Calculated properties

compound	functional	remark	Allen-Feldman thermal conductivity (600 K) [W/(m K)]
a-Si27.5Ca6.5Y4.2O49.4N12.3	r²SCAN+rVV10	a learned potential made the glass; this method failed its lab check; its conductivities tend to be low	1.02